| crystal | case | method | remark | G_rel of the product complex (25 °C, reference: infinitely separated reactants) [kJ mol⁻¹] |
|---|---|---|---|---|
| the aqueous cleavage of the Ge-Ge bond of Ge(OH)2-Ge on an edge of a ten-atom cage cut from germanium and capped with H, as on a (100) face (a cluster model of germanium) by HF2⁻ | 3 further explicit waters, etchant at 1 mol/L, associative path | PBE0-D3(BJ)/SMD//B3LYP-D4 | this method missed its lab check | 36.4 |
| B–N bond cleavage in B(NH2)2–NHB(NH2)2 (cluster model of BN) by aqueous HF | 3 further explicit waters, etchant at 1 mol/L, associative path | PBE0-D3(BJ)/SMD//B3LYP-D4 | this method missed its lab check | -48.5 |
| scission of the germanium–oxygen bond in Ge(OH)3-OSiH3 (a molecular model for the oxide of SiGe) by H3PO4 in water | 1 further explicit water, etchant at 1 mol/L, associative path | LC-ωPBE-D3(BJ)/SMD//B3LYP-D4 | this method missed its lab check | 17.1 |
| aqueous Si-O scission with HF as the etching species (Si(OH)3-OSi(OH)2F cluster for SiO2) | 3 further explicit waters, etchant at 1 mol/L, associative path | ωB97M-V/SMD//B3LYP-D4 | this method missed its lab check | 5.7 |
| rupture of the Si–O linkage of Si(OSiH3)3-OH (a molecular model of SiO2) in water on attack by HO2⁻ (whose O–O linkage stays intact) | 3 further explicit waters, etchant at 1 mol/L, associative path | LC-ωPBE-D3(BJ)/SMD//B3LYP-D4 | this method missed its lab check | 20.6 |
| MoO3 etching in water (cluster MoO2(OH)-OMoO2OH, Mo-O bond broken by 2 HF) | 3 further explicit waters, etchant at 1 mol/L, its parts already together, a path on which the metal first binds the new group | PBE0-D3(BJ)/SMD//B3LYP-D4 | this method missed its lab check; includes the metal's uptake of water; the metal may hold too few waters; forms with a further bridge, which can be much lower, were left out | 15.2 |
| oxidative attack of aqueous H2O2, accompanied by the F⁻ ion, on the Ge–Si bond of the SiGe model cluster GeH(SiH3)(OH)-SiH3 | 3 further explicit waters, etchant at 1 mol/L, its parts already together, multistep oxidation | r2SCAN-D4/SMD//B3LYP-D4 | this method missed its lab check | -422.9 |
| the aqueous cleavage of the Si-Ge bond of SiH2(OH)-GeH3 (a cluster model of SiGe) by OH⁻ with N(CH3)4⁺ | 3 further explicit waters, etchant at 1 mol/L, its parts already together, associative path | PBE0-D3(BJ)/SMD//B3LYP-D4 | this method missed its lab check | -86.2 |
| the aqueous oxidation of the Si-Si bond of SiF3-SiH2F (a cluster model of silicon) by H2O2 | 3 further explicit waters, etchant at 1 mol/L, multistep oxidation | PBE0-D3(BJ)/SMD//B3LYP-D4 | this method missed its lab check | -545.9 |
| OH⁻-induced rupture of the Ge–Ge bond in the model germanium cluster GeH(OH)2-GeH3 in water with N(CH3)4⁺ present | 3 further explicit waters, etchant at 1 mol/L, its parts already together, associative path | r2SCAN-D4/SMD//B3LYP-D4 | this method missed its lab check | -5.3 |
| aqueous HF etch reaction that breaks the In-O bond of [In(OH)3-OSi(OH)3]⁻ (In-silicate model cluster) | 3 further explicit waters, etchant at 1 mol/L, a path on which the metal first binds the new group | ωB97M-V/SMD//B3LYP-D4 | this method missed its lab check; includes the metal's uptake of water; the metal may hold too few waters; forms with a further bridge, which can be much lower, were left out | -26.2 |
| the aqueous cleavage of the Si-O bond of SiF3-OSi(OH)F2 (a cluster model of SiO2) by HF | 3 further explicit waters, etchant at 1 mol/L, associative path | ωB97M-V/SMD//B3LYP-D4 | this method missed its lab check | -2.0 |
| wet-etch reaction in which aqueous F⁻ breaks the Si-Si bond of silicon modeled as a Si(SiH3)(OH)2-SiH3 cluster | no further explicit waters, etchant at 1 mol/L, associative path | r2SCAN-D4/SMD//B3LYP-D4 | this method missed its lab check; with so few waters the separated reactants lie too high, so the etchant seems too reactive | -145.9 |
| OH⁻-induced rupture of the Ge–Ge bond in the model germanium cluster Ge(OH)3-GeH3 in water with N(CH3)4⁺ present | 3 further explicit waters, etchant at 1 mol/L, its parts already together, associative path | LC-ωPBE-D3(BJ)/SMD//B3LYP-D4 | this method missed its lab check | -5.0 |
| attack of HCl(aq) that breaks the Si–N bond of Si(NH2)3-NH2 (a cluster representing silicon nitride) | 3 further explicit waters, etchant at 1 mol/L, its parts already together, direct path with no adduct | r2SCAN-D4/SMD//B3LYP-D4 | this method missed its lab check | -63.0 |
| aqueous Si-O scission with H3PO4 as the etching species (Si(OH)F2-OSiH3 cluster for SiO2) | no further explicit waters, etchant at 1 mol/L, associative path | LC-ωPBE-D3(BJ)/SMD//B3LYP-D4 | this method missed its lab check | 36.6 |
| Si–N bond cleavage in SiF3-NHSiH3 (silicon nitride cluster model) via acid hydrolysis with aqueous H3O⁺ | 1 further explicit water, etchant at 1 mol/L, associative path | PBE0-D3(BJ)/SMD//B3LYP-D4 | this method missed its lab check; with so few waters the separated reactants lie too high, so the etchant seems too reactive | -44.4 |
| the aqueous cleavage of the In-O bond of In(OH)2(H2O)-OSi(OH)3 (a cluster model of a silicate of In) by OH⁻ | 3 further explicit waters, etchant at 1 mol/L, hydrolysis | ωB97M-V/C-PCM//B3LYP-D4 | this method missed its lab check; includes the metal's uptake of water; the metal may hold too few waters; forms with a further bridge, which can be much lower, were left out | -73.5 |
| aqueous-phase scission of the tungsten–oxygen bond in WO2(OH)-OWO2OH (a molecular model for WO3) by the H2PO4⁻ ion | 3 further explicit waters, etchant at 1 mol/L, a path on which the metal first binds the new group | ωB97M-V/C-PCM//B3LYP-D4 | this method missed its lab check; includes the metal's uptake of water; the metal may hold too few waters; forms with a further bridge, which can be much lower, were left out | -92.3 |
| F⁻-induced Ge-Ge bond breaking in Ge(GeH3)(OH)F-GeH3 (a germanium cluster model) in water | 3 further explicit waters, etchant at 1 mol/L, associative path | ωB97M-V/C-PCM//B3LYP-D4 | this method missed its lab check | -11.0 |
| In–O bond cleavage in In(OH)2(H2O)-OIn(OH)2(H2O) (a cluster model of In2O3) by Cl⁻ in aqueous solution | 3 further explicit waters, etchant at 1 mol/L, a path on which the metal first binds the new group | LC-ωPBE-D3(BJ)/SMD//B3LYP-D4 | this method missed its lab check; a structure keeps a stray imaginary mode; includes the metal's uptake of water; the metal may hold too few waters; forms with a further bridge, which can be much lower, were left out | -27.5 |
| aqueous cleavage of the In-O bond of [In(OH)3-OSi(OH)3]⁻ (a cluster model of a silicate of In) by H2O2 (keeping its O-O bond) | 3 further explicit waters, etchant at 1 mol/L, a path on which the metal first binds the new group | LC-ωPBE-D3(BJ)/SMD//B3LYP-D4 | this method missed its lab check; includes the metal's uptake of water; the metal may hold too few waters; forms with a further bridge, which can be much lower, were left out | 12.8 |
| wet-etch reaction in which aqueous F⁻ breaks the Si-Si bond of silicon modeled as a Si(OH)3-SiH2SiH3 cluster | 3 further explicit waters, etchant at 1 mol/L, associative path | LC-ωPBE-D3(BJ)/SMD//B3LYP-D4 | this method missed its lab check | -66.3 |
| aqueous-phase scission of the silicon–germanium bond in Si(OH)3-GeH3 (a molecular model for SiGe) by the NH2O⁻ ion | 3 further explicit waters, etchant at 1 mol/L, associative path | ωB97M-V/SMD//B3LYP-D4 | this method missed its lab check | -108.1 |
| the aqueous cleavage of the Si-O bond of SiF-O at a corner of the prism Si6O9, on the edge between its two triangles, whose other corners bear H (a cluster model of SiO2) by H3PO4 | 3 further explicit waters, etchant at 1 mol/L, associative path | ωB97M-V/C-PCM//B3LYP-D4 | this method missed its lab check | 29.1 |
| acid-hydrolytic breaking of the Si-H bond of SiH2(SiH3)-H by H3O⁺ in water, a cluster representing silicon | 3 further explicit waters, etchant at 1 mol/L, direct path with no adduct | ωB97M-V/C-PCM//B3LYP-D4 | this method missed its lab check; a structure keeps a stray imaginary mode; probably too high, as the hydronium must stay beside the bond | 1.5 |
| cleavage of the In-O bond in In(OH)2(H2O)-OSi(OH)3 (a model cluster for In silicate) by aqueous HCl | 3 further explicit waters, etchant at 1 mol/L, its parts already together, a path on which the metal first binds the new group | LC-ωPBE-D3(BJ)/SMD//B3LYP-D4 | this method missed its lab check; includes the metal's uptake of water; the metal may hold too few waters; forms with a further bridge, which can be much lower, were left out | -76.8 |
| F⁻ attack on the Si-Si bond of SiH2-SiH2 in the ring SiH2(SiH2)5 in aqueous solution (amorphous-silicon cluster model) | 3 further explicit waters, etchant at 1 mol/L, associative path | ωB97M-V/SMD//B3LYP-D4 | this method missed its lab check | -29.4 |
| aqueous cleavage of the Si-H bond of Si(CH3)3-H (a cluster model of hydrogen-rich SiC or SiCO) by F⁻ | 3 further explicit waters, etchant at 1 mol/L, associative path | r2SCAN-D4/SMD//B3LYP-D4 | this method missed its lab check | -2.2 |
| Hf–N bond-breaking step in wet etching of surface-oxidized hafnium nitride by aqueous H2O2 (HfF3-NH2 cluster, no O–O scission) | 3 further explicit waters, etchant at 1 mol/L, a path on which the metal first binds the new group | ωB97M-V/SMD//B3LYP-D4 | this method missed its lab check; includes the metal's uptake of water; the metal may hold too few waters | -166.7 |
| aqueous Si-Ge scission with HF as the etching species (SiH2(GeH3)-GeH3 cluster for SiGe) | 1 further explicit water, etchant at 1 mol/L, associative path | PBE0-D3(BJ)/SMD//B3LYP-D4 | this method missed its lab check; a structure keeps a stray imaginary mode | -25.3 |
| the aqueous cleavage of the Si-Sb bond of SiH2(OH)-SbH2 (a cluster model of antimony-doped silicon) by NH2O⁻ | 3 further explicit waters, etchant at 1 mol/L, associative path | DLPNO-CCSD(T)/CBS//B3LYP-D4 plus ωB97M-V/SMD solvation | this method missed its lab check | -81.0 |